- tetragonal Zn₂IrMgBa (space group P4/mmm): r2SCAN meta-GGA electronic density of states N(EF) with SO coupling 0.51 per eV per atom
- tetragonal TiZr₂Hf (space group I-4m2): r2SCAN meta-GGA electronic density of states N(EF) with SO coupling 1.35 per eV per atom, cohesive energy per atom with spin-orbit coupling (SOC) 5.36 eV per atom